Calculated properties

According to DFT (LDA), Y6PAs5 [C2/m] has a near-Fermi-level density of states (DOS, window half-width ≈ 0.4 eV) of 0.119 states/eV per atom.

At the DFT (r2SCAN) level, the point defect C(N) in Ti3Ga2N [P4_132] (substituted fraction x = 1/4) shows a near-Fermi-level density of states (DOS, window half-width ≈ 0.4 eV) of 0.729 states/eV per atom.

At the SG4 level, the neutral point defect Ag(Al) in Ag5Al [P4/mmm] (in the silver-rich limit, using a cell of 24 atoms) shows an E_form of -0.1 eV.

At the r²SCAN+D3(BJ) level, TaPt3Se6Te2 [P3m1] shows a lattice parameter a of 3.731 angstrom and a length of lattice vector c of 23.07 angstrom.

According to MACE-MPA-0 (machine-learned potential), a neutral Sc-on-Cu antisite in ScTiCu4Al2 [P4/mmm] (32-atom cell, from the pure elements) has an E_form of 1.5 eV.

According to DFT-PBEsol, the (110) surface of Fr2RbLuF6 [Fm-3m] (10.2 Å film) has an ionization potential (IP) of 6.4 eV.

According to DFT (r2SCAN), the (001) surface of NbAu2 [Cmcm] (9.6 Å film) (remark: doubtful: the cells may differ in a second way, such as a distortion that only some of them made, so their differences needn't come from the stated change) has a WF of 4.8 eV.

According to DFT-PBEsol, the neutral point defect V(Sc) (14-fold site) in Sc4IrCu2Zn [R-3m] (32-atom cell, μ_i = μ_i(pure element)) has an E_form of 2.9 eV.